Simulation summary

rhombohedral Y2Ir3Ga (space group R-3m), Zn_{Ga}, 1 out of 4
functional: r²SCAN
lattice constant a: 5.536 Å
lattice constant c: 12.08 Å
mean distance from the doped site to its 6 nearest neighbours: 2.582 Å
change in volume per atom: -0.160 %

tetragonal Mg6ZrS8 (space group I4/mmm)
functional: r²SCAN
lattice constant a: 7.369 Å
lattice constant c: 10.42 Å

hexagonal TiS (space group P-6m2), Br_{S}, 1 out of 18
functional: r²SCAN
lattice constant a: 3.278 Å
lattice constant c: 3.221 Å
mean distance from the doped site to its 6 nearest neighbours: 2.567 Å
change in volume per atom: 1.042 %

Ti4Fe2As3, slab model of the (010) surface, ~11 Å slab cut parallel to the {10-10} planes of the hexagonal parent structure
functional: GGA-PBEsol
lattice constant a: 3.456 Å
lattice constant b: 6.574 Å
mean distance to the nearest neighbour: 2.470 Å
height between the outermost atoms: 9.826 Å

cubic HfCrFeAl (space group F-43m), Zn_{Fe}, 1 out of 8
functional: r²SCAN
lattice constant a: 6.198 Å
mean distance from the doped site to its 8 nearest neighbours: 2.763 Å
change in volume per atom: 1.193 %

tetragonal Pd9CuIn2 (space group P4/mmm)
functional: r²SCAN
lattice constant a: 3.973 Å
lattice constant c: 11.68 Å

orthorhombic KCuHfS3 (space group Cmcm), Nb_{Hf}, 1 out of 6
functional: r²SCAN
lattice constant a: 3.712 Å
lattice constant b: 14.14 Å
lattice constant c: 9.720 Å
mean distance from the doped site to its 6 nearest neighbours: 2.561 Å
change in volume per atom: -0.439 %

monoclinic Hf2Ti6C5 (space group Cm)
functional: r²SCAN
lattice constant a: 10.78 Å
lattice constant b: 6.207 Å
lattice constant c: 6.175 Å